Simulation summary

compound; case; method; shortest bond from adsorbate N to surface Sn [Å]; largest change in C-N bond length on adsorption [Å]
pyridine adsorbed on bare rutile SnO2(110); coverage 0.78 per nm², intact; r2SCAN+rVV10; 2.25; 0.010